First-principles data

Si(CH3)3-OSiH3 + H2O reaction (aqueous, H2SO4-assisted, Si-O cleavage, low-k OSG cluster model), 3 extra explicit H2O, [preassociated etchant] = 1 M, associative mechanism
functional: PBE0-D3(BJ)/SMD//B3LYP-D4
remark: this method missed its lab check; the change with temperature is unreliable
log10 of the pseudo-first-order Eyring rate constant per bond in s⁻¹ at 80 °C and 1 mol/L preassociated etchant: -2.7
log10 of the pseudo-first-order Eyring rate constant per bond in s⁻¹ at 160 °C and 1 mol/L preassociated etchant: -1.4

baddeleyite-type hafnium oxide, Sr–H defect pair (Sr_{Hf}–H_{i}), spin magnetic moments of 1 and 0 μB in charge states 0 and -1, respectively
functional: hybrid DFT (HSE06)
remark: one charge is never the lowest (negative U); from an extrapolated curve; such barriers missed their lab check, and real ones can be far lower
activation barrier for capture of an electron at charge 0, Marcus model: 1.92 eV

H⁺ release from [Fe(NH3)2(H2O)4]³⁺ to form [Fe(NH3)2(OH)(H2O)3]²⁺ in aqueous solution
functional: PBE0-D3(BJ)/SMD//B3LYP-D4 with 12 explicit outer waters
remark: the same calculation in ωB97M-V/SMD missed its lab check; the method's mean absolute error on like measurements is 2.2 log units
acid dissociation constant (pKa) at 25 °C: 3.3

β-Si3N4(0001) with 6.0 NH2 and 6.0 NH per nm², band of the antisymmetric deformation of CH3 bonded to C (mixed with the antisymmetric deformation of CH3 bonded to N; scissor of CH2 bonded to C and N; 7 modes per cell) at the reacting site after the step N-H* + Hf(NEtMe)4 → N-Hf(NEtMe)3* + HNEtMe, 1.5 nm² cell
functional: DFT (PBEsol)
remark: such values missed their lab check in r2SCAN+rVV10; the product may have lower forms
intensity-weighted band centre (harmonic): 1412 1/cm

α-quartz silica (No. 154), Ir substituting for Si (IrSi), spin magnetic moments of 2 and 1 μB in charge states -1 and -2, respectively
functional: hybrid DFT (HSE06)
remark: such energies were too low in their lab check
vertical photoluminescence energy for electron capture at charge -1: 0.17 eV
vertical photoionization energy for electron emission from charge state -2: 2.47 eV
vertical luminescence energy for valence-band hole capture, initial defect charge -2: 5.35 eV
vertical excitation energy from the VBM to the defect level, initial charge state -1: 7.65 eV

clean Si0.5Ge0.5(001)-2×1, band of the antisymmetric deformation of SiH3 bonded to Si (2 modes per cell) at the reacting site after the step SiH4(g) → SiH3* + H* (at the two atoms of one dimer (bare Si and bare Si)), in-plane cell area of 2.5 nm²
functional: DFT (PBEsol)
remark: not checked against measurements; the product may have lower forms; rough, from few k-points
in-plane infrared intensity I_x + I_y per cell: 110 km/mol

gas-phase reaction ZnEt2 + NH3 → ZnEt(NH2) + C2H6
functional: PBE0-D3(BJ)
remark: not checked against measurements; the barrier from the reactants' complex may be much higher
ΔH^‡ at 298 K for one step, referenced to isolated reactants: 95.2 kJ mol⁻¹
ΔS_act at 298 K, 1 bar (one step, reactants at infinite separation): -143 J/(mol K)

the gas-phase dissociative ionization e⁻ + TaHCl3 → TaHCl2 + Cl⁺ + 2 e⁻
functional: CCSD(T)//ωB97X-D3(BJ)
remark: not checked against measurements
thermochemical threshold at 0 K: 17.43 eV